{"formula": "Ni3Rh3S8", "sg": "R-3m", "case": "dilute Si solute", "xc": "DFT (r2SCAN)", "remark": "it replaces Rh; with a chemical potential of -0.93 eV for the replaced atom", "E_sol relative to the pure solute element [eV]": -1.34}
{"formula": "beta-Sn", "sg": "I41/amd", "case": "dilute Cu solute", "xc": "DFT (r2SCAN)", "remark": "it replaces Sn", "E_sol relative to the pure solute element [eV]": 0.70, "solute misfit volume [Å³ per solute atom]": -16.0, "strongest solute–vacancy binding energy among neighboring sites [eV]": -0.09}
{"formula": "D023 MnPd3", "sg": "I4/mmm, #139", "case": "dilute limit of Y doping", "xc": "DFT (r2SCAN)", "remark": "it replaces Mn; with a chemical potential of -1.28 eV for the replaced atom", "E_sol relative to the pure solute element [eV]": -2.95}
{"formula": "epsilon1-Cu3Ge", "sg": "Pmmn, #59", "case": "dilute limit of Ca doping", "xc": "DFT (r2SCAN)", "remark": "it replaces Cu; with a chemical potential of 0.0 eV for the replaced atom", "E_sol relative to the pure solute element [eV]": 0.57}
{"formula": "Cu9In4", "sg": "P-43m, #215", "case": "dilute limit of S doping", "xc": "DFT (r2SCAN)", "remark": "it replaces Cu; with a chemical potential of 0.0 eV for the replaced atom", "E_sol relative to the pure solute element [eV]": 0.44}
{"formula": "L10-ordered MnIr", "case": "dilute limit of Cu doping", "xc": "DFT (r2SCAN)", "remark": "it replaces Ir; with a chemical potential of -0.66 eV for the replaced atom", "E_sol relative to the pure solute element [eV]": 0.02}
{"formula": "D019 Mn3Ge", "case": "dilute limit of P doping", "xc": "DFT (r2SCAN)", "remark": "it replaces Ge; with a chemical potential of -0.48 eV for the replaced atom", "E_sol relative to the pure solute element [eV]": -0.69}
{"formula": "EuZrSe3", "sg": "Pnma, #62", "case": "dilute limit of Si doping", "xc": "DFT (r2SCAN)", "remark": "it replaces Zr; with a chemical potential of -3.01 eV for the replaced atom", "E_sol relative to the pure solute element [eV]": 1.03}
{"formula": "C1b MnAuSb", "case": "dilute limit of Al doping", "xc": "DFT (r2SCAN)", "remark": "it replaces Sb; with a chemical potential of 0.0 eV for the replaced atom", "E_sol relative to the pure solute element [eV]": -0.61}
{"formula": "Ag", "sg": "Fm-3m", "case": "dilute Ga solute", "xc": "DFT (r2SCAN)", "remark": "it replaces Ag", "E_sol relative to the pure solute element [eV]": 0.00, "E_sol at the solubility limit [eV]": 0.07, "solute misfit volume [Å³ per solute atom]": -1.4, "strongest solute–vacancy binding energy among neighboring sites [eV]": 0.07}
{"formula": "boron carbide (B13C2)", "case": "dilute limit of Zr doping", "xc": "DFT (r2SCAN)", "remark": "it replaces B; with a chemical potential of -0.02 eV for the replaced atom", "E_sol relative to the pure solute element [eV]": -1.74}
{"formula": "Sr2Cu2O5", "sg": "Pbam", "case": "dilute Al solute", "xc": "DFT (r2SCAN)", "remark": "it replaces Cu; with a chemical potential of -0.94 eV for the replaced atom", "E_sol relative to the pure solute element [eV]": -7.02}
{"formula": "Cu3Sn", "sg": "P6_3/mmc, #194", "case": "dilute limit of Pt doping", "xc": "DFT (r2SCAN)", "remark": "it replaces Cu; with a chemical potential of 0.0 eV for the replaced atom", "E_sol relative to the pure solute element [eV]": -0.81}
{"formula": "Mo2N", "sg": "I4_1/amd, #141", "case": "dilute limit of Ir doping", "xc": "DFT (r2SCAN)", "remark": "it replaces Mo; with a chemical potential of 0.0 eV for the replaced atom", "E_sol relative to the pure solute element [eV]": 1.42}
{"formula": "Pd", "sg": "Fm-3m, #225", "case": "dilute limit of Co doping", "xc": "DFT (r2SCAN)", "remark": "it replaces Pd", "E_sol relative to the pure solute element [eV]": -0.16, "E_sol at the solubility limit [eV]": 0.03, "solute misfit volume [Å³ per solute atom]": -2.9, "solute magnetic moment [Bohr magnetons]": 2.4}
{"formula": "CoB", "sg": "Pnma, #62", "case": "dilute limit of S doping", "xc": "DFT (r2SCAN)", "remark": "it replaces B; with a chemical potential of -0.57 eV for the replaced atom", "E_sol relative to the pure solute element [eV]": 2.53}
{"formula": "bcc Ta", "case": "dilute limit of Pd doping", "xc": "DFT (r2SCAN)", "remark": "it replaces Ta", "E_sol relative to the pure solute element [eV]": -0.73, "E_sol at the solubility limit [eV]": 0.13, "solute misfit volume [Å³ per solute atom]": -4.3, "strongest solute–vacancy binding energy among neighboring sites [eV]": 0.37}
{"formula": "WCo7", "sg": "P-6m2, #187", "case": "dilute limit of Si doping", "xc": "DFT (r2SCAN)", "remark": "it replaces W; with a chemical potential of 0.0 eV for the replaced atom", "E_sol relative to the pure solute element [eV]": -1.71}
{"formula": "HfTi7N8", "sg": "Fm-3m, #225", "case": "dilute limit of Si doping", "xc": "DFT (r2SCAN)", "remark": "it replaces Hf; with a chemical potential of -2.08 eV for the replaced atom", "E_sol relative to the pure solute element [eV]": 1.60}
{"formula": "A15 Cr3Ge", "case": "dilute limit of La doping", "xc": "DFT (r2SCAN)", "remark": "it replaces Cr; with a chemical potential of 0.0 eV for the replaced atom", "E_sol relative to the pure solute element [eV]": 3.57}
{"formula": "body-centered cubic Mo", "case": "dilute limit of Pt doping", "xc": "DFT (r2SCAN)", "remark": "it replaces Mo", "E_sol relative to the pure solute element [eV]": 0.35, "E_sol at the solubility limit [eV]": 1.05, "solute misfit volume [Å³ per solute atom]": -0.3, "strongest solute–vacancy binding energy among neighboring sites [eV]": 0.60}
{"formula": "Pd4S", "sg": "P-42_1c, #114", "case": "dilute limit of Si doping", "xc": "DFT (r2SCAN)", "remark": "it replaces S; with a chemical potential of -1.09 eV for the replaced atom", "E_sol relative to the pure solute element [eV]": -2.25}
{"formula": "Cr23C6-type Co23B6", "case": "dilute limit of Si doping", "xc": "DFT (r2SCAN)", "remark": "it replaces Co; with a chemical potential of 0.0 eV for the replaced atom", "E_sol relative to the pure solute element [eV]": -1.00}
{"formula": "Mo15S19", "sg": "P63/m", "case": "dilute Cu solute", "xc": "DFT (r2SCAN)", "remark": "it replaces S; with a chemical potential of -1.47 eV for the replaced atom", "E_sol relative to the pure solute element [eV]": 1.23}
{"formula": "D019 Fe3Sn", "case": "dilute limit of Co doping", "xc": "DFT (r2SCAN)", "remark": "it replaces Fe; with a chemical potential of 0.0 eV for the replaced atom", "E_sol relative to the pure solute element [eV]": 0.01}
{"formula": "ZrBe2", "sg": "P6/mmm, #191", "case": "dilute limit of Mo doping", "xc": "DFT (r2SCAN)", "remark": "it replaces Zr; with a chemical potential of 0.0 eV for the replaced atom", "E_sol relative to the pure solute element [eV]": 0.42}
{"formula": "ZrCu4Ag", "sg": "F-43m, #216", "case": "dilute limit of Mn doping", "xc": "DFT (r2SCAN)", "remark": "it replaces Ag; with a chemical potential of -0.14 eV for the replaced atom", "E_sol relative to the pure solute element [eV]": 0.04}
{"formula": "DyRu2Si2", "sg": "I4/mmm", "case": "dilute B solute on Si's site", "xc": "DFT (r2SCAN)", "remark": "with a chemical potential of -1.92 eV for the replaced atom", "E_sol relative to the pure solute element [eV]": -0.50}
{"formula": "SrCuSn2", "sg": "Cmcm, #63", "case": "dilute limit of Al doping", "xc": "DFT (r2SCAN)", "remark": "it replaces Sn; with a chemical potential of -0.27 eV for the replaced atom", "E_sol relative to the pure solute element [eV]": -0.10}
{"formula": "CdI2-type HfTe2", "case": "dilute limit of Si doping", "xc": "r2SCAN+rVV10", "remark": "it replaces Hf; with a chemical potential of -2.89 eV for the replaced atom", "E_sol relative to the pure solute element [eV]": 0.65}
{"formula": "Ti5Ge3", "sg": "P6_3/mcm, #193", "case": "dilute limit of As doping", "xc": "DFT (r2SCAN)", "remark": "it replaces Ge; with a chemical potential of -1.94 eV for the replaced atom", "E_sol relative to the pure solute element [eV]": -2.60}
{"formula": "C49 TiSi2", "case": "dilute limit of Zn doping", "xc": "DFT (r2SCAN)", "remark": "it replaces Si; with a chemical potential of -0.05 eV for the replaced atom", "E_sol relative to the pure solute element [eV]": 0.01}